DFT results

r²SCAN gives tetragonal Ti4TaZn3 (P4/mmm, No. 123) a states at the Fermi level of 0.60 per eV per atom.
r²SCAN predicts that orthorhombic ErMnSi (Pnma, No. 62) has a states at the Fermi level of 0.76 per eV per atom.
r²SCAN predicts that orthorhombic Ni2GaGe3 (C222_1, No. 20) has a states at the Fermi level of 0.23 per eV per atom.
r²SCAN predicts that tetragonal ScNi4As2 (P4_2/mnm, No. 136) has a states at the Fermi level of 0.63 per eV per atom.
r²SCAN predicts that monoclinic Pd2Au2In (C2/m, No. 12) has a states at the Fermi level of 0.36 per eV per atom.
r²SCAN predicts that Sr2Cu5Zn5 (Pmmm) has a states at the Fermi level of 0.42 per eV per atom.
r²SCAN+rVV10 gives monoclinic K2Ce2PuSe6 (C2/m, No. 12) a states at the Fermi level of 1.27 per eV per atom.
r²SCAN gives monoclinic Y2Mn2GeSiC (Cm, No. 8) a states at the Fermi level of 0.44 per eV per atom.
r²SCAN gives tetragonal Rh2Pt9Au (P4/mmm, No. 123) a states at the Fermi level of 1.15 per eV per atom.
r²SCAN gives tetragonal ordered In0.5Ga0.5S (I4/mcm, No. 140) a states at the Fermi level of 0.026 per eV per atom.
r²SCAN predicts that tetragonal Nb6VFe (I4/mmm, No. 139) has a states at the Fermi level of 0.87 per eV per atom.
r²SCAN gives hexagonal Hf3Pd2PtGa3 (P-6, No. 174) a states at the Fermi level of 0.36 per eV per atom.
r²SCAN gives tetragonal La4Ga (P-42_1c, No. 114) a states at the Fermi level of 1.07 per eV per atom.
r²SCAN+rVV10 gives NiZr2Se6 (C2/m) a states at the Fermi level of 0.43 per eV per atom.
r²SCAN predicts that GdFe2GeP (I4mm) has a states at the Fermi level of 0.36 per eV per atom.
r²SCAN+rVV10 gives monoclinic Cs3Rb2US6 (C2/m, No. 12) a states at the Fermi level of 0.81 per eV per atom.
r²SCAN predicts that rhombohedral Sc2SiSe (R-3m, No. 166) has a states at the Fermi level of 0.17 per eV per atom.
r²SCAN predicts that tetragonal La2MgCu (P4/mmm, No. 123) has a states at the Fermi level of 1.11 per eV per atom.
r²SCAN gives hexagonal Y5Sn3S (P6_3/mcm, No. 193) a states at the Fermi level of 0.47 per eV per atom.
r²SCAN predicts that tetragonal La3Ga2 (P4/mbm, No. 127) has a states at the Fermi level of 0.93 per eV per atom.
r²SCAN predicts that monoclinic Pt8Cu2Sn (C2/m, No. 12) has a states at the Fermi level of 0.75 per eV per atom.
r²SCAN gives tetragonal Mg6PdZn (I4/mmm, No. 139) a states at the Fermi level of 0.31 per eV per atom.
r²SCAN predicts that rhombohedral YCuAu4Zn2 (R-3m, No. 166) has a states at the Fermi level of 0.37 per eV per atom.
r²SCAN predicts that LaPt3Al2 (Cmcm) has a states at the Fermi level of 0.51 per eV per atom.
r²SCAN predicts that monoclinic ordered ScHf0.5Zr0.5As2 (P2/m, No. 10) has a states at the Fermi level of 0.42 per eV per atom.
r²SCAN gives tetragonal Zr2Pd2In (P4/mbm, No. 127) a states at the Fermi level of 0.54 per eV per atom.
r²SCAN gives orthorhombic Th2Hg3Sn3 (Pmmm, No. 47) a states at the Fermi level of 0.55 per eV per atom.
r²SCAN gives hexagonal Hf4AlGeN2 (P-6m2, No. 187) a states at the Fermi level of 0.33 per eV per atom.
r²SCAN predicts that HfTi4Ir (C2/m) has a states at the Fermi level of 0.81 per eV per atom.
r²SCAN gives tetragonal Ca2Pd3PtSi4 (P-4m2, No. 115) a states at the Fermi level of 0.42 per eV per atom.
r²SCAN predicts that orthorhombic HfRhGe (Pnma, No. 62) has a states at the Fermi level of 0.64 per eV per atom.
r²SCAN predicts that CaPd4Si2 (P42/mnm) has a states at the Fermi level of 0.51 per eV per atom.